Computed values

cinnabar-type mercuric oxide, -1% uniaxial strain along [11-20] / r2SCAN+D3(BJ) / electron effective mass 2.16 m₀
TaCs2OBr5 in #107, on the lattice of Cs2TaOCl5 / r²SCAN (remark: doubtful) / electron effective mass 1.00 m₀
SnGeSi6 in I-4 / TASK / electron effective mass 0.27 m₀
Zn3MgSe4 in #215, on the lattice of MgZn3Po4 / HSE06 / electron effective mass 0.11 m₀